| compound | case | theory | remark | non-dissociative adsorption energy (negative if bound) [eV] |
|---|---|---|---|---|
| bare (110) face of molybdenum | tetrakis(dimethylamido)hafnium adsorbed on a full inhibitor layer of pyridine (bound by pyridine → C5H4N* + ½ H2; 4.6 per nm²), 1.54 nm² cell | rev-vdW-DF2//r²SCAN+rVV10 | not checked against measurements | -0.60 |
| bare (110) face of tungsten | H2O adsorbed on a full inhibitor layer of chlorotrimethylsilane (bound by SiMe3Cl → SiC3H9* + Cl*; 2.0 per nm²), 1.48 nm² cell | r²SCAN+rVV10 | this method missed its lab check on layers' densities and losses; includes a rearrangement of the surface | -0.60 |
| OH-terminated amorphous SiO₂ (4.1 OH nm⁻²) | tricarbonyl(2,3-dimethylbutadiene)ruthenium adsorbed on a full inhibitor layer of trimethoxy(propyl)silane (bound by Si(nPr)(OMe)3 + H* → SiC5H13O2* + CH4O; 2.8 per nm²), less one molecule per cell,, 1.45 nm² cell | rev-vdW-DF2//r²SCAN+rVV10 | not checked against measurements; one patch of a glass that a learned potential made; the slab has a lower form | -0.86 |
| bare (111) face of copper | benzenethiol adsorbed, 0.88 nm² cell | rev-vdW-DF2//r²SCAN+rVV10 | this method missed its lab check on desorption | -0.87 |
| bare (0001) face of ruthenium | (cyclopentadienyl)trimethoxohafnium adsorbed on a full inhibitor layer of butanethiol (bound by BuSH → C4H9S* + ½ H2; 5.7 per nm²), less one molecule per cell,, 1.57 nm² cell | r²SCAN+rVV10 | not checked against measurements | -0.73 |
| bare Co(0001) | tricarbonyl(trimethylenemethane)ruthenium adsorbed on a full inhibitor layer of acetylacetone (enol) (bound by Hacac → C5H7O2* + ½ H2; 2.7 per nm²), 1.47 nm² cell | optB88-vdW//r²SCAN+rVV10 | not checked against measurements | -0.63 |
| TiN(111), with a full layer of F in the places of the next N | (dimethylamino)trimethylsilane adsorbed, 0.93 nm² cell | optB88-vdW//r²SCAN+rVV10 | not checked against measurements | -0.65 |
| OH-terminated amorphous HfO₂ (6.7 OH nm⁻²) | tetrakis(tert-butoxo)hafnium adsorbed on a full inhibitor layer of trimethoxy(propyl)silane (bound by Si(nPr)(OMe)3 + H* → SiC5H13O2* + CH4O; 2.5 per nm²), less one molecule per cell,, 1.19 nm² cell | HSE06-D3(BJ)//r²SCAN+rVV10 | not checked against measurements; crowded by its periodic images; one patch of a glass that a learned potential made | -1.21 |
| amorphous Al2O3 with 7.2 F per nm² | aniline adsorbed, 1.11 nm² cell | rev-vdW-DF2//r²SCAN+rVV10 | not checked against measurements; includes a rearrangement of the surface; one patch of a glass that a learned potential made; the slab has a lower form | -1.87 |
| β-Si3N4(0001) with 6.0 OH and 6.0 NH per nm² | (1,3-cyclohexadiene)(p-cymene)ruthenium adsorbed, 1.50 nm² cell | rev-vdW-DF2//r²SCAN+rVV10 | not checked against measurements; the slab has a lower form | -0.71 |
| OH-terminated amorphous TiO₂ (4.1 OH nm⁻²) | MoCl5 adsorbed, 1.46 nm² cell | HSE06-D3(BJ)//r²SCAN+rVV10 | not checked against measurements; includes a surface proton's move; one patch of a glass that a learned potential made | -1.62 |